First-principles data

| compound | space group | functional | result |
|---|---|---|---|
| Ta8C5 | R-3m | MACE-MPA-0 (machine-learned potential) | elastic tensor component C44 71.25 GPa; highest Gamma-point phonon wavenumber of the calculated cell 676.8 1/cm |
| Pt3PdSb8 | R-3 | MACE-MPA-0 (machine-learned potential) | elastic tensor component C44 47.26 GPa; highest Gamma-point phonon wavenumber of the calculated cell 179.7 1/cm; isotropic Poisson ratio (VRH) 0.293; longitudinal wave velocity of the polycrystalline aggregate 3.848 km s⁻¹; shear sound speed (polycrystalline) 2.081 km s⁻¹; ΘD (elastic) 241.3 K |